Simulation summary

Crystal  Space group  Functional  Bulk modulus K [GPa]
orthorhombic Ba<sub>5</sub>Ga<sub>2</sub>  #72  r2SCAN+rVV10  17